First-principles data

compound	space group	system	functional	electron affinity [eV]
Pt₃Ti₃Ge₂Si(100)	No. 44	8.3 Å film	DFT (r2SCAN)	4.19
BiCuTlCl₆(100)	No. 5	10.4 Å film	GAM	6.50
Cs2KI3	-	(11-20) film, about 10 Å thick ({110} on the underlying cubic axes), with Rb for the outermost Cs	SG4	1.64
ordered Mg₀.₅Zn₀.₅S(010)	No. 26	13.5 Å film	mBEEF	3.07
Ba2CN2I2	C2/m	(010) surface, 4.7 Å film	DFT (PBEsol)	1.91
InAlSb2	P-4m2	(100) surface, 15.7 Å film	hybrid DFT (HSE06)	3.90
Mg₂NF(001)	No. 141	5.0 Å film	WC	2.35
AlCaSiN₃(100)	No. 4	14.7 Å film	r²SCAN+D3(BJ)	0.93
BaCu2Se2	P-3m1	(11-20) surface, 8.3 Å film	DFT (PBEsol)	2.51
Al₃InAsSb₃(010)	No. 8	6.5 Å film	DFT-LDA	4.93
Ag₂ThBa₂Se₅(100)	No. 12	19.0 Å film	vdW-DF2	3.50
Ta2Se3	P21/m	(010) surface, 5.0 Å film	HSE12	3.85
Sn2WMo2S10	Cm	sheet, 1 layer	HSE06+D3	5.23
SnGe₂SeTe₂(010)	No. 8	8.3 Å film	DFT-LDA	4.45
InSbTe₃	No. 62	ultrathin sheet, 2 layers	BEEF-vdW	4.59
SnCs₂Cl₃Br(100)	No. 107	8.2 Å film	hybrid DFT (HSE06)	2.26